DFT results

With r²SCAN+rVV10, against HSE06's band edges, we obtain for the point defect Cr(Si) in SiSeS (space group #14) a defect's donor level, below the conduction-band bottom of 3.28 eV, a defect's acceptor level, above the valence-band top of 1.86 eV and a defect's deepest level, from the nearer band edge of 1.84 eV. With a hydrogen-like model (on r²SCAN's band mass), we obtain for the point defect Mg(i) in 3C-carborundum (space group #216) (remark: a hydrogen-like estimate) a defect's donor level, below the conduction-band bottom of 0.04 eV and a defect's deepest level, from the nearer band edge of 0.17 eV.